DFT results

Ru7Sn3 (C2/m)
functional: HSE06
enthalpy of formation: 0.09 eV/atom

monoclinic PbGe2Te3 (P2_1/m)
functional: PBEsol
enthalpy of formation: -0.09 eV/atom

monoclinic Sn4PbCdSe6 (C2/m)
functional: MACE-MPA-0 (machine-learned potential)
enthalpy of formation: -0.46 eV/atom

Cu8Ge (I4/mmm)
functional: OFR2
remark: doubtful: it includes the strain energy of another functional's geometry
enthalpy of formation: 0.01 eV/atom